With r2SCAN, we obtain for InGaP₂ (11-20) (R-3m, no. 166) (4.0 Å film) a surface energy of 0.68 J/m². With PBEsol, we obtain for the (010) surface of InAlPSb (Cc) (4.2 Å film) a computed band gap of 1.64 eV. With SCAN, we obtain for KSnH (100) (Ama2, no. 40) (14.0 Å film) an ionization potential of 2.91 eV. Calculations on the (010) surface of MgVO3 (Cmcm) (10.1 Å film) with r2SCAN+rVV10 yield a net moment of 0.20 μB per atom. With r2SCAN, we obtain for a substitutional Bi impurity at the Ir site in RhIr₂Te₆ (C2/m, no. 12) (1 in 12) a substitution energy of 2.18 eV. Calculations on Ag substituting for Ir in IrRhCoAl3 (P4mm) (1 in 4) with HSE06 yield a density of states within about 0.4 eV of the Fermi level of 0.168 states/eV per atom, a spin polarisation near the Fermi level of 19.98 %, a net spin moment of the cell of 4.296 μB and a largest spin moment on one atom of 1.448 μB. Calculations on ZrCoZnIn (F-43m, no. 216) with LDA yield a density of states within about 0.4 eV of the Fermi level of 0.541 states/eV per atom. Calculations on Sb₄S₃SeTe₂ (R3m, no. 160) with HSE06+D3(BJ) yield a computed widest gap near the Fermi level of 0.500 eV and a computed gap between filled and empty levels of 0.500 eV. With r2SCAN, we obtain for a neutral Cr monovacancy (next to 8 V) in V₃Cr₅ (P4/mmm, no. 123) (32-atom cell) a density of states within about 0.4 eV of the Fermi level of 0.756 states/eV per atom. Calculations on a neutral Sr monovacancy in SrCuF₄ (I4/mcm, no. 140) (24-atom cell) with r2SCAN yield a computed widest gap near the Fermi level of 3.741 eV and a computed gap between filled and empty levels of 0.000 eV. With HSE06, we obtain for K substituting for Sr in brownmillerite Sr2In2O5 (Ima2) (12.5% K) a computed gap between filled and empty levels of 0.000 eV. Calculations on a substitutional N impurity at the S site (site 3 of 4) in LiMoS₂ (P-1, no. 2) (1 in 24) with BEEF-vdW yield a net spin moment of the cell of 1 μB and a largest spin moment on one atom of 0.781 μB.